DFT results

Compound  Symmetry  System  Functional  Total spin magnetic moment of the cell [μB]  Highest spin magnetic moment among all atomic sites [μB]
sodium scandium silver fluoride Na2ScAgF6  R3  Va_Na^{0} center (site 2 of 2), 30-atom cell  r2SCAN  1  0.571
lanthanum oxide LaO2  C2/m  P_O center (5-fold site), 1 in 36  PBEsol  1  0.141